Simulation summary

When Ca3Ag2 [Immm] is calculated with r2SCAN meta-GGA, the bare conduction-electron plasma energy Ep is 4.76 eV, the lowest principal unscreened plasma frequency is 3.45 eV, the lowest-energy plasmon is 4.06 eV, the extent of the optically clear region above the plasmon energy is 0.00 eV, the −Re(ε)/Im(ε) at a wavelength of 633 nm is 1.8 and the solar absorptance of an opaque sample is 25 %.
We ran r2SCAN meta-GGA on rhombohedral AuGaO2 [R-3m] and found that its elastic stiffness constant C11 is 268 GPa, its elastic stiffness constant C12 is 105 GPa, its elastic stiffness constant C13 is 111 GPa, its elastic stiffness constant C33 is 467 GPa, its elastic stiffness constant C44 is 28.0 GPa and its elastic stiffness constant C14 is 4.5 GPa.
When rhombohedral YCo3Si7 [R-3c] is calculated with r2SCAN meta-GGA, the mean net atomic charge of Y from Bader analysis is 1.69 e, the mean net atomic charge of Co from Bader analysis is -0.76 e and the mean net atomic charge of Si from Bader analysis is 0.08 e.
When tetragonal Ba4La2Cu2O9 [P-4n2] is calculated with r²SCAN+U, the La quadrupolar coupling constant CQ (absolute value) is 33.0 MHz, the highest pure quadrupole resonance frequency of lanthanum is 7.07 MHz, the electric field gradient (EFG) Vzz at copper nuclei is -8.85 ×10²¹ V/m², the asymmetry parameter η of the Cu EFG tensor is 0.07, the Cu quadrupolar coupling constant CQ (absolute value) is 47.1 MHz and the highest pure quadrupole resonance frequency of copper is 23.5 MHz.
When orthorhombic RbGe2Cl5 [Cmcm] is calculated with r²SCAN+rVV10 shifted to the HSE06 gap, the static index of refraction (electronic only) is 2.16, the high-frequency dielectric constant is 4.65, the n(589 nm) is 2.34, the long-wavelength Δn is 0.450, the birefringence at 589 nm is 0.717 and the Abbe's number is 6.0.
We ran r²SCAN shifted to the HSE06 gap on tetragonal LiCuGa2Se4 [I-42m] and found that its calculated absorption onset relative to the band gap is 0.06 eV, its direct optical absorption onset E_onset at 10 μm⁻¹ is 2.64 eV, its α_dir(589 nm) is 4.3 per μm and its maximum theoretical PV efficiency for a 0.5-micrometer-thick absorber (direct absorption only) is 27.6 %.
We ran r²SCAN shifted to the HSE06 gap on BiMgTi(PO4)3 [R3c] and found that its index of refraction at 589 nm for light polarized perpendicular to the c-axis is 1.94 and its refractive index nc at 589 nm is 1.96.
When orthorhombic LaYPd2In4 [Amm2] is calculated with r2SCAN meta-GGA, the minimum Pd–In interatomic distance is 2.77 Å, the minimum La–Pd interatomic distance is 3.00 Å and the minimum Y–Pd interatomic distance is 3.01 Å.
We ran r2SCAN meta-GGA on rhombohedral Ni3Tl2S2 [R-3m] and found that its bare conduction-electron plasma energy Ep is 2.83 eV, its lowest principal unscreened plasma frequency is 2.34 eV, its lowest-energy plasmon is 7.96 eV, its solar absorptance of an opaque sample is 50 %, its luminous transmittance T_lum for a 10 nm thin film is 37 % and its bandwidth of hyperbolic dispersion is 0.00 eV.
When triclinic Ag2Se2O7 [P-1] is calculated with r2SCAN meta-GGA, the elastic stiffness constant C45 is 1.1 GPa, the elastic stiffness constant C46 is 3.8 GPa and the elastic stiffness constant C56 is -1.5 GPa.
We ran r2SCAN meta-GGA on RbMgBe3F9 [P-6c2] and found that its electron effective mass is 0.62 m₀.
We ran r2SCAN meta-GGA on monoclinic LiRa3IrO6 [C2/c] and found that its splitting between the top valence band and the next same-spin band is 0.26 eV.
We ran r2SCAN meta-GGA on orthorhombic Er5Ni3Al3Ge4 [Pmmn] and found that its elastic stiffness constant C11 is 198 GPa, its elastic stiffness constant C12 is 83.8 GPa, its elastic stiffness constant C13 is 64.4 GPa, its elastic stiffness constant C22 is 189 GPa, its elastic stiffness constant C23 is 55.7 GPa and its elastic stiffness constant C33 is 193 GPa.
We ran r2SCAN meta-GGA on cubic Y6In2O [Fm-3m] and found that its average Bader volume of Y is 20.6 Å³, its average Bader volume of In is 43.9 Å³ and its average Bader volume of O is 13.4 Å³.
When triclinic K4SnSiS6 [P1] is calculated with r²SCAN+rVV10, the convex hull distance ΔE_hull is 7 meV/atom, the cohesive energy (E_coh) is 3.73 eV/atom, the theoretical density is 2.45 g/cm3 and the SOC-corrected formation energy is -1.198 eV/atom.
We ran r2SCAN meta-GGA on orthorhombic CoNi5Pt6 [Cmmm] and found that its DOS at EF is 0.89 per eV per atom.
When rhombohedral Rb2PbZnI6 [R3] is calculated with r²SCAN+rVV10, the electron occupation of the 4p subshell per rubidium atom is 6.0, the barycentre of the filled part of the Rb 4p band referenced to the valence band edge Ev is -10.18 eV, the electron occupation of the 6s subshell per lead atom is 2.0, the barycentre of the filled part of the Pb 6s band referenced to the valence band edge Ev is -6.65 eV, the electron occupation of the 6p subshell per lead atom is 1.7 and the electron occupation of the 3d subshell per zinc atom is 10.
When tetragonal Sc2MgRh5B2 [P4/mbm] is calculated with r2SCAN meta-GGA, the electron occupation of the 3d subshell per scandium atom is 1.7, the occupied Sc 3d band centre relative to EF is -2.60 eV, the electron occupation of the 4d subshell per rhodium atom is 8.3, the occupied Rh 4d band centre relative to EF is -2.95 eV, the electron occupation of the 2p subshell per boron atom is 2.5 and the occupied B 2p band centre relative to EF is -4.41 eV.
When C8H16Au2N8Ni [C2/m] is calculated with r²SCAN+rVV10, the density-of-states mass of conduction electrons is 0.75 m₀, the conduction-band effective DOS at 300 K is 1.6e+19 cm⁻³, the energy distance to the next-lowest conduction band with the same spin orientation is 0.98 eV, the energy separation to the opposite-spin conduction band minimum is 0.02 eV, the effective hole mass is 15 m₀ and the density-of-states mass md* for holes is 8.2 m₀.
When tetragonal Ti11Ni4 [P4_2/mnm] is calculated with r2SCAN meta-GGA, the minimum Ti–Ti interatomic distance is 2.38 Å and the minimum Ti–Ni interatomic distance is 2.49 Å.
When V2FeB2 [Immm] is calculated with r2SCAN meta-GGA, the absorptive part of the interband relative permittivity at 0.5 eV is 65, the absorptive part of the interband relative permittivity at 0.75 eV is 50, the absorptive part of the interband relative permittivity at 1 eV is 44, the absorptive part of the interband relative permittivity at 1.25 eV is 33, the absorptive part of the interband relative permittivity at 1.5 eV is 30 and the absorptive part of the interband relative permittivity at 2 eV is 22.
When monoclinic C10H8AuCl2N3O3 [C2/c] is calculated with r²SCAN + SOC, the spin splitting of the valence band is 0.00 meV, the valence-band linear Rashba/Dresselhaus spin-splitting coefficient is 0.00 eV Å, the conduction band spin-splitting energy is 0.00 meV and the conduction-band spin-splitting coefficient α is 0.00 eV Å.
When tetragonal Sc3Rh2 [P4/mmm] is calculated with r2SCAN meta-GGA, the mean net atomic charge of Sc from Bader analysis is 1.16 e and the mean net atomic charge of Rh from Bader analysis is -1.74 e.
When tetragonal PdCu3Zn4 [P4/mmm] is calculated with r2SCAN meta-GGA, the Pd 4d partial density of states at the Fermi level per eV per Pd atom is 0.19, the Cu 3d partial density of states at the Fermi level per eV per Cu atom is 0.075 and the Zn 3d partial density of states at the Fermi level per eV per Zn atom is 0.008.
When trigonal Ra3CdSi2O8 [P-3m1] is calculated with HSE06 hybrid DFT, the calculated direct band gap is 5.13 eV, the calculated Eg (with SOC) is 4.96 eV and the calculated Eg^dir (with SOC) is 5.04 eV.
When orthorhombic RbMnAuS2 [Cmme] is calculated with r²SCAN+rVV10, the Mn quadrupolar coupling constant CQ (absolute value) is 30.2 MHz, the highest pure quadrupole resonance frequency of manganese is 9.05 MHz, the electric field gradient (EFG) Vzz at sulfur nuclei is 6.68 ×10²¹ V/m², the asymmetry parameter η of the S EFG tensor is 0.29, the S quadrupolar coupling constant CQ (absolute value) is 11.2 MHz and the highest pure quadrupole resonance frequency of sulfur is 5.68 MHz.
When monoclinic BiRuTe [P2_1/c] is calculated with r2SCAN meta-GGA, the Ru quadrupolar coupling constant CQ (absolute value) is 58.2 MHz, the highest pure quadrupole resonance frequency of ruthenium is 17.2 MHz, the electric field gradient (EFG) Vzz at tellurium nuclei is -11.5 ×10²¹ V/m² and the asymmetry parameter η of the Te EFG tensor is 0.98.
We ran r2SCAN meta-GGA on YNi2Al [P63/mmc] and found that its heat of formation is -0.6 eV/atom.
When CaPt2In [P63/mmc] is calculated with r2SCAN meta-GGA, the DOS at EF with SOC is 0.41 per eV per atom.
We ran r2SCAN meta-GGA on orthorhombic Mg2Pt3Al [Cmmm] and found that its minimum Pt–Al interatomic distance is 2.62 Å and its minimum Mg–Pt interatomic distance is 2.65 Å.
We ran r2SCAN meta-GGA on monoclinic Ti8Ge2Sb [C2/m] and found that its maximum integrated spin magnetization within an atomic sphere is 0.79 μB.
When orthorhombic Cs2MnSnTe4 [Fddd] is calculated with r²SCAN+rVV10, the bulk modulus K is 14 GPa.